SCAN predicts that Ta2OsRu (space group C2) has an average DOS within approximately ±0.4 eV of the Fermi level of 0.628 states/eV per atom.

hybrid DFT (HSE06) predicts that a neutral Ta-site vacancy (15-fold site) in Ta4Al3 (space group P6/mmm) (supercell size: 28 atoms, chemical potential limit: Al-rich) (remark: doubtful: it includes the strain energy of another functional's geometry) has a formation energy of 2.68 eV.

PET-OMat-S (machine-learned potential) predicts that Fe3Ni2Pt4 (space group Imm2) has a transverse elastic wave velocity in the polycrystal of 2.278 km/s and a Debye temperature (elastic) of 318.6 K.

DFT (PBEsol) gives a (110) slab of ordered Fe2Ga0.5Al2.5 (space group P4/mmm) (8.2-Å-thick slab) a surface energy per unit area of 1.88 J m-2.

DFT (PBEsol) predicts that VNi5 (space group Cmmm) has an average DOS within approximately ±0.2 eV of the Fermi level of 1.095 states/eV per atom, a shear modulus (VRH average) of 106.7 GPa, a Hill-averaged Young's modulus of 278.6 GPa, an isotropic Poisson ratio (VRH) of 0.305, a polycrystalline longitudinal sound velocity of 6.510 km/s and a transverse elastic wave velocity in the polycrystal of 3.449 km/s.

DFT (r2SCAN) gives neutral antisite Pd on the In sublattice in MnPd6In (space group P4/mmm) (32-atom supercell, referenced to the pure elements) a formation energy of 1.76 eV.

DFT-LDA predicts that CaPt2B2C (space group I4/mmm) has an average DOS within approximately ±0.4 eV of the Fermi level of 0.172 states/eV per atom.

DFT (r2SCAN) predicts that Cu2MoO5 (space group C2/m) has a volume per atom of 13.3 A^3/atom.

DFT (r2SCAN) predicts that LaIrGe (space group P63/mmc) has an average DOS within approximately ±0.4 eV of the Fermi level of 0.759 states/eV per atom.

DFT (PBEsol) predicts that a (010) slab of Cd3Se2Te (space group Fdd2) (6.6-Å-thick slab) has a calculated band-gap energy of 1.52 eV.

rVV10 gives TiCr2Te6 (space group C2/m) a net magnetization of 0.56 μB per atom.

HSEsol predicts that Cu2Te (dicopper telluride) (space group C2/m) has an average DOS within approximately ±0.4 eV of the Fermi level of 0.161 states/eV per atom.

DFT (r2SCAN) gives a (001) slab of Ti3Cu2Al4 (space group C2/m) (13.5-Å-thick slab) an average nearest-neighbor distance of 2.519 Å, an extent of the slab's atomic coordinates along the surface normal of 11.92 Å and a minimum distance between any two atoms of 2.384 Å.

r2SCAN+SOC gives a neutral Ge-site vacancy in Zr4NiGe (space group I422) (supercell of 24 atoms) an average DOS within approximately ±0.4 eV of the Fermi level of 1.115 states/eV per atom.

DFT (r2SCAN) gives SnGe2 (space group C2/m) an a-axis lattice constant of 13.97 Å, a lattice parameter b of 4.224 Å, a c lattice constant of 5.994 Å, a density of 5.474 g/cm³, an average nearest-neighbor distance of 2.521 Å and an angle β between the conventional lattice vectors a and c of 115.2 °.

vdW-DF2 gives a (10-10) slab of TiIrP (space group P-62m) (5.4-Å-thick slab) (remark: doubtful: it includes the strain energy of another functional's geometry) a surface energy per unit area of 1.51 J m-2.